DFT results

When C13H20O3 (P-1) is calculated with r2SCAN+rVV10, the cell volume per atom is 7.7 Å³/atom.
When C9H12N4S2 (Fdd2) is calculated with r2SCAN+rVV10, the cell volume per atom is 9.7 Å³/atom.